Simulation summary

- ordered InGa0.5Al0.5O3 (R3, rhombohedral), +1.5% biaxial strain in the (11-20) plane, other dimensions held: DFT-PBEsol mean electron effective mass 0.21 electron masses
- ordered AlP0.75As0.25 (R3m, rhombohedral), +1% uniaxial strain along [11-20], other dimensions held: DFT-PBEsol (remark: doubtful) mean electron effective mass 0.33 electron masses
- cubic perovskite AgTaO3, +4.5% biaxial strain in the (001) plane: DFT (LDA) mean electron effective mass 0.32 electron masses
- HfZr2GeO8 (Imm2): GLLB-SC mean electron effective mass 0.70 electron masses
- LaYGeI2, sheet, -0.75% biaxial strain in its plane: LDA (VWN) (remark: doubtful: the gap is so narrow that the bands may be inverted) mean electron effective mass 0.22 electron masses
- LiAlSn2O6 (R3, rhombohedral), -1.2% biaxial strain in the (0001) plane: DFT-PBEsol mean electron effective mass 0.31 electron masses
- ordered Si0.5Ge2.5N4 (Pm, monoclinic): DFT-PBE mean electron effective mass 0.28 electron masses
- Ba6GaN5 (P63/mcm, hexagonal): PBEsol+D3 (remark: doubtful: the gap is so narrow that the bands may be inverted) mean electron effective mass 0.39 electron masses
- Sn2SiS4 (P21/c), +3% uniaxial strain along [010]: rev-vdW-DF2 (remark: doubtful) mean electron effective mass 0.81 electron masses
- zircon-type GdVO4, -2% biaxial strain in the (110) plane: DFT-PBE mean electron effective mass 1.09 electron masses
- ordered W0.25Mo0.75S2 (Pmm2, orthorhombic), +1% biaxial strain in the (010) plane: rev-vdW-DF2 (remark: doubtful) mean electron effective mass 0.74 electron masses
- MgZn2O3 (Cm), +2.4% uniaxial strain along [100]: DFT-PBE (remark: doubtful: the differences between the cells may be largely numerical noise or rounding) mean electron effective mass 0.23 electron masses
- Ga2PAs (P-4m2): DFT-PBEsol mean electron effective mass 0.07 electron masses
- ordered Mg0.5Hg0.5S (R3m, rhombohedral): DFT-PBE mean electron effective mass 0.12 electron masses
- Cs2SnICl5 (I4mm, tetragonal): DFT-PBE mean electron effective mass 0.55 electron masses
- CsAg3O2 (P-3m1, trigonal): revPBE mean electron effective mass 1.16 electron masses
- ordered ZnGe1.5Sn1.5O4 (P4mm, tetragonal): DFT (LDA) mean electron effective mass 0.66 electron masses
- InAlBN3 (P3m1, trigonal): DFT-PBE mean electron effective mass 0.26 electron masses
- ZrTiO4 (Cm): DFT-PBEsol mean electron effective mass 1.89 electron masses
- ordered Sn0.125Si0.875C (Cm, monoclinic), +1.5% shear strain between [001] and [010]: DFT (LDA) mean electron effective mass 0.35 electron masses
- Ge2PBr, 2D form, +2% biaxial strain in its plane: DFT-r2SCAN mean electron effective mass 0.18 electron masses
- beta-Si3N4 (P63/m, hexagonal), at 6 GPa: DFT-PBE mean electron effective mass 0.50 electron masses [experimental value: Si3N4 (amorphous): electron mass = 0.5 m_e (film, approximate value)]
- GeSi2 (Cm, monoclinic), at 2 GPa: GFN1-xTB (tight binding) (remark: doubtful: the gap is so narrow that the bands may be inverted) mean electron effective mass 0.30 electron masses
- La3Sc2InN6 (P3m1, trigonal): DFT-PBE mean electron effective mass 0.57 electron masses